First-principles data

[harmonic transition-state theory on r²SCAN+rVV10//rev-vdW-DF2] the reaction AlH(CH3)Cl* → AlHCl* + CH3* on Al/Cu-terminated η2-CuAl(001) (axes b < c < a) (remark: the same calculation in rev-vdW-DF2 missed its lab check on barriers): log10 k_fwd (s⁻¹) at 200 °C = 3.0, log10 k_fwd (s⁻¹) at 300 °C = 4.7, log10 k_fwd (s⁻¹) at 400 °C = 5.9, log10 of the site-normalized backward rate constant in s⁻¹ at unit coverages, 300 °C = 7.0, log10 of the probability of reaction per surface impingement from the gas at 300 °C = 0.0
[r²SCAN-D4//ωB97X-D3(BJ)] Sn(NH₂)₃Cl + NH₃ → Sn(NH₂)₄ + HCl (gas-phase protonolysis): enthalpy change from reactants to products at 298 K = 97.3 kJ/mol
[HSE06 on r²SCAN geometries] amorphous GaZnO_x (Ga/Zn = 5/1), Ga atom (bonded to 4 O at 1.82 to 1.89 Å), defect-free, quenched sample 4 (remark: such values missed their lab check; a learned potential made the glass): ⁷¹Ga quadrupole coupling constant (C_Q) = -15.2 MHz
[RPBE] Si transport along the Σ11 (113)/[11̄0] symmetric tilt grain boundary in face-centred cubic Ir (remark: the same calculation in r2SCAN missed its lab check): activation enthalpy of diffusion in the [11̄0] direction, including any defect formation enthalpy = 2.50 eV, activation enthalpy of diffusion in the [332̄] direction, including any defect formation enthalpy = 2.97 eV, activation energy in the easiest direction minus the bulk value = -0.48 eV, ΔQ + E_seg for the direction of lowest activation energy, with ΔQ = Qgb − Q_bulk = -1.00 eV
[ωB97M-V/SMD//B3LYP-D4] first TS of acid hydrolysis of the Si–N bond of SiF₃–NHBH₂ (SiBN cluster model) with H₃O⁺ in aqueous solution, 3 further explicit waters, etchant at 1 mol/L, associative path; at this point: Si-O forms: WBI(Si–N_leaving) = 0.75, IAO partial charge of the central Si = 2.04 e, q_IAO(leaving N) = -0.98 e, WBI of the forming Si–O bond = 0.23
[DFT (r2SCAN)] amorphous InZnO_x (In/Zn = 1/5), 11 non-hydroxyl O atoms (those within 4 Å of the defect) at interstitial H (charge -1; as a hydroxyl; nearest metals Zn at 2.4 Å, Zn at 2.4 Å, Zn at 2.5 Å, Zn at 2.6 Å and Zn at 2.6 Å) (remark: not checked against measurements; a learned potential made the glass; it may ionize in a larger cell; metals trap two of the electrons, and in HSE06 such forms are almost never as stable as charge +1; includes a lasting rearrangement of the glass; without the cell's charged background, about 0.2 eV higher per unit of positive charge): initial-state ⟨EB(defect) − EB(no defect)⟩ for the O 1s level of the same atoms = 0.04 eV
[r²SCAN+rVV10] LiF(100) surface, reaction Li* + F* + NH3(g) → Li vacancy + Li(NH2)(g) + HF(g) at a top Li atom (originally bonded to 5 F), 1.18 nm² cell (remark: this method missed its lab check on which materials etch): ΔE_rxn per atom removed (overall reaction) = 5.83 eV
[DFT (r2SCAN)] hafnon (HfSiO₄), silicon-silicon pair (Si_Hf–Si_Hf), charge +3, C1 symmetry, atom: the other of the defect's two Si, with 4 O as neighbours (remark: further local modes may be missing): on-site IFC along the stiffest principal axis (rest of the lattice fixed) = 57.7 eV/Å², self-force constant along the middle principal axis with the rest of the lattice frozen = 42.9 eV/Å², self-force constant along the softest principal axis with the rest of the lattice frozen = 32.2 eV/Å²
[ωB97M-V//ωB97X-D3(BJ)] gaseous Cu(MeCp)2⁺, cation of: bis(methylcyclopentadienyl)copper (remark: a ground state's spin is unsure): spin multiplicity of the ground state = 3
[optB86b-vdW on r²SCAN geometries] RuTi (Pm-3m), Cr on Ti's site, rich limits set by the pure elements or spontaneous vacancies, ignoring other compounds (remark: not checked against measurements): defect formation energy of dissolved Cr, Ru-rich chemical potentials, bulk Cr reference = 0.55 eV, defect formation energy of dissolved Cr, Ti-rich chemical potentials, bulk Cr reference = 2.08 eV
[HSE06-D3(BJ)//r²SCAN+rVV10] otherwise clean Ge(111)-2×2 with adatoms, reaction I* + H* → HI(g) (recombinative desorption) at an adatom and the nearest rest atom (Ge-I and Ge-H), 1.66 nm² cell (remark: r2SCAN+rVV10 missed its lab check on barriers; no saddle was found): activation barrier = 1.86 eV
[optB88-vdW on rev-vdW-DF2 geometries] bare WC(0001), ending in W, ordered monolayer of the amine C18H39N (R-NH2 → RNH2*, R = octadecyl), 3.9 molecules per nm², 2 per cell (remark: not checked against measurements; noisy by about 0.05 eV): Φ_bare = 5.10 eV
[ωB97X-D3(BJ)] ligand-exchange pathway from TaHI₄ + BH₃ to TaH₂I₃ + BH₂I in the gas phase: change in entropy from reactants to products at 298 K and 1 bar = 24.5 J/(mol K), zero-point energy correction to the reaction enthalpy = 1.4 kJ/mol
[r²SCAN+rVV10] (101)-oriented alpha-cristobalite SiO₂ with a silanol number of 4.9 OH/nm2 (all single silanols), reaction O-SiH3* + Me2NNH2 → O-SiH2(NHNMe2)* + H2 (co-reactant's ligand exchange; following O-H* + SiH3(NiPr2) → O-SiH3* + HNiPr2; the grafted Si is bonded to one O of the surface), 1.63 nm² cell (remark: this method missed its lab check on barriers): energy barrier relative to the adsorbed reactants = 1.42 eV, barrier height measured from the separated reactants = 0.46 eV, transition-state energy relative to the adsorbed products = 1.43 eV
[DFT (PBEsol)] Ru (P63/mmc), randomly placed Ar atoms on Ru sites, 6.2 per 100 lattice sites: electronic density of states at the Fermi energy, N(EF) = 0.90 states/(eV atom)
[HSE06 on r²SCAN+rVV10 geometries] layered hexagonal Al₀.₇₅Sc₀.₂₅N (layers constrained to be planar) co-doped with 2.08% Be on the cation sublattice and 2.08% O on the anion sublattice, stress-free, one quasi-random Al35Sc12BeN47O cell (remark: not checked against measurements): valence band offset relative to the wurtzite phase (anion-aligned) = 1.31 eV, LUMO level relative to the wurtzite phase's LUMO, aligned at the anions = -0.39 eV
[DD-PBE0 on HSE06 geometries] β-Si₃N₄, silicon-site technetium (Tc_Si), charge +2, spin 1/2, about Cs symmetry, nucleus: Si with 4 N at 1.71 to 1.79 Å, 3.16 Å from the atom with the most spin: integrated spin magnetization in the atom's Voronoi volume = 0.005 electrons
[hybrid DFT (HSE06)] BN (F4̄3m), vacancy on the boron sublattice (V_B), net spin 3 μB at charge 0 and 2 μB at charge -1 (remark: such values missed their lab check): Franck–Condon shift dFC in charge state 0, from the geometry of charge state -1 = 0.46 eV, Huang–Rhys factor in charge state 0, starting from the geometry of charge state -1 = 3.8, effective phonon frequency ħΩ for charge state 0 in the 0/-1 configuration coordinate diagram = 107 meV, Franck–Condon shift dFC in charge state -1, from the geometry of charge state 0 = 0.49 eV, Huang–Rhys factor in charge state -1, starting from the geometry of charge state 0 = 3.8, effective phonon frequency ħΩ for charge state -1 in the 0/-1 configuration coordinate diagram = 118 meV
[DFT (PBEsol)] diffusion of the pair of substitutional Cl and a vacancy on Si sites in bulk NiSi2 (remark: the same calculation in r2SCAN missed its lab check): activation energy for migration = 1.60 eV
[r²SCAN+rVV10//rev-vdW-DF2] iodine atom on rhodium (111) at a MeCp precoverage of 1.9 per nm², 1.57 nm² cell (remark: the same calculation in rev-vdW-DF2 missed its lab check on clean surfaces; the slab's lower magnetic state isn't used): adsorbate binding energy (negative = attractive) = -3.55 eV
[B3LYP-D4/C-PCM] second intermediate of Si-Ge bond cleavage by HF and H₃O⁺ in water, computed on the Si(GeH₃)₂(OH)-GeH₃ cluster model of SiGe, 3 further explicit waters, etchant at 1 mol/L, its parts already together, associative path; at this point: with the bond broken and a new group on the center: interatomic distance r(Si-Ge) for the bond to the departing group = 4.175 Å, internuclear separation R(Si–F) of the new bond = 1.663 Å, new bond–leaving group bond angle = 88 °
[hybrid DFT (HSE06)] rhombohedral BaTiO₃, barium-site rhodium (Rh_Ba): nearest-neighbour Rh–O distance, charge state +3 = 1.86 Å, off-center displacement of Rh (charge state +3) = 1.05 Å, nearest-neighbour Rh–O distance, charge state +2 = 1.89 Å, off-center displacement of Rh (charge state +2) = 1.01 Å, nearest-neighbour Rh–O distance, charge state +1 = 1.90 Å, off-center displacement of Rh (charge state +1) = 1.00 Å
[r²SCAN+rVV10 on rev-vdW-DF2 geometries] bare Al(111), ordered monolayer of the carboxylic acid C12H24O3 (R-COOH → RCOO* + ½ H2, R = 11-hydroxyundecyl), 4.15 molecules per nm², 2 per cell (remark: not checked against measurements; a thicker slab binds a little more weakly): ΔE_rxn per molecule (vs uncoated surface + gas, negative if favourable) = -2.68 eV
[hybrid DFT (HSE06)] alpha-Al2O3 (R-3c), C on Al's site next to Mg on Al's site, charge +3, spin 3/2, about C1 symmetry, nucleus: C with 3 O at 1.28 to 1.31 Å, part of the defect, 2.8 Å from the atom with the most spin (remark: the ground state is unsure): ¹³C isotropic hyperfine parameter a_iso = -0.13 MHz, dipolar ¹³C hyperfine coupling constant T (A∥ = a_iso + 2T) = 0.53 MHz, integrated spin magnetization in the atom's Voronoi volume = 0.004 electrons, p contribution to the site's PAW-sphere spin magnetisation = 0.002 electrons
[HISS] Si vacancy near the Si₂N₂O/Si(001) interface, 9.0 Å into the Si from interface 2, at a site bonded to 4 Si (remark: one site in one model; a nearby site is lower; a lower state of another sort isn't counted; the same calculation in HSE06 missed its lab check): thermodynamic charge-state transition energy (+2/+1) from the top of the silicon valence band = 0.07 eV
[PBEsol on HSE06 geometries] HfO2 (Pca21), Al on Hf's site next to Ta on Hf's site, charge -1, spin 1/2, about C1 symmetry, nucleus: O with 1 Al at 2.04 Å, 2 Hf at 2.15 to 2.28 Å and 1 Ta at 2.26 Å, 2.26 Å from the atom with the most spin (remark: the electron may be partly the host's own): isotropic hyperfine interaction with the oxygen-17 nucleus = 0.64 MHz, axial component of the ¹⁷O hyperfine tensor, (A∥ − A_iso)/2 = -3.89 MHz, CQ(¹⁷O) = -1.22 MHz, integrated spin magnetization in the atom's Voronoi volume = 0.039 electrons
[r²SCAN+rVV10] neodymium-doped HfO₂, antipolar orthorhombic phase (Pbca), 6.25% of cation sites doped, 1.56% of oxygen sites vacant as compensation, clamped to the polar phase's (111) plane at -2% biaxial strain, in its own lowest orientation, one quasi-random Hf30Nd2O63 cell (remark: not checked against measurements): min(apc, bpc, cpc) = 4.979 Å, intermediate pseudo-cubic cell parameter = 5.044 Å, long-axis lattice parameter of the pseudocubic cell = 5.210 Å
[r²SCAN with a full core hole] amorphous GaZnO_x (Ga/Zn = 1/1), O atom (neighbours Ga at 1.85 Å (which has 4 O), Zn at 1.92 Å (4 O), Zn at 2.04 Å (5 O)), defect-free, quenched sample 2, 1 eV broadening, energy scale calibrated to ZnO's measured peak (remark: such values missed their lab check; a learned potential made the glass): rising-edge energy at 0.25 Mb in the O K-edge absorption spectrum = 531.99 eV, intensity-weighted mean energy of the O K-edge absorption (528–548 eV) = 538.57 eV, position of the 1st of 4 absorption peaks at the O K edge = 534.0 eV, E_peak (O K-edge XAS, 2nd of 4 peaks) = 538.7 eV, position of the 3rd of 4 oxygen K-edge X-ray absorption peaks = 542.4 eV, X-ray absorption peak energy Ep (O K edge, 4th of 4 peaks) = 546.1 eV
[HSE06 on r²SCAN geometries] amorphous InZnO_x (In/Zn = 1/1), O atom (bonded to 2 In and 2 Zn; 2.88 Å from the defect) at an O vacancy (charge +2; the missing O was bonded to 2 In and 2 Zn; nearest metals In at 2.2 Å, Zn at 2.3 Å, Zn at 2.5 Å, In at 2.7 Å and Zn at 2.9 Å) (remark: such values missed their lab check; a learned potential made the glass; includes a lasting rearrangement of the glass): ¹⁷O quadrupole coupling C_Q (eQV_zz/h) = -1.94 MHz
[DFT (r2SCAN)] amorphous In-Ga-Zn oxide (In:Ga:Zn = 1:4:1), 12 Zn atoms, defect-free, quenched sample 8 (remark: such values missed their lab check; a learned potential made the glass): mean absolute ⁶⁷Zn quadrupolar coupling constant C_Q over all sites = 24.5 MHz, average magnitude of C_Q(⁶⁷Zn) for the 8 Zn atoms bonded to 4 O = 23.5 MHz, average magnitude of C_Q(⁶⁷Zn) for the 4 Zn atoms bonded to 5 O = 26.5 MHz
[PBE0-D3(BJ)//ωB97X-D3(BJ)] gas-phase oxygen atom transfer reaction IrH(PF₃)₃ + N₂O → IrH(O)(PF₃)₃ + N₂ (remark: the same calculation in ωB97M-V missed its lab check on activation energies; strong spin-orbit coupling is left out; a far lower saddle may exist): activation enthalpy at 298 K relative to the separated reactants on the singlet surface = 164.3 kJ/mol
[rev-vdW-DF2 on r²SCAN+rVV10 geometries] single Cd atom on freestanding 1T-PtS₂ monolayer with one S vacancy in the top S layer (remark: the same calculation in r2SCAN+rVV10 missed its lab check): binding energy at the most stable site, relative to the free atom (positive = bound) = 0.51 eV, ETS − E_free atom for penetration through the sheet = 1.42 eV, relative energy of the deepest site (zero: adatom on pristine sheet) = -0.40 eV, ΔETS for passing through the sheet (ref. adatom on pristine sheet) = 1.53 eV